With r2SCAN meta-GGA, we obtain for CLYC (Cs2LiYCl6) a formation energy of -2.46 eV per atom.
Calculations on Bi3O2SCl3 (P4mm) with r2SCAN+rVV10 (remark: or more) yield a hole effective mass in the heaviest direction of 50 mₑ.